Calculated properties

formula; method; activation entropy at 298 K and 1 bar (from separated reactants, singlet path) [J/(mol K)]; zero-point contribution to the activation enthalpy (from separated reactants, singlet path) [kJ/mol]
RhCl(CO)2 + PH3 → RhH(PH2)Cl(CO)2 (gas phase, oxidative addition); ωB97X-D3(BJ); -152.4; 2.7
metathesis reaction SnH(CH3)3 + BH3 → SnH2(CH3)2 + BH2CH3 in the gas phase; ωB97X-D3(BJ); -144.5; 13.3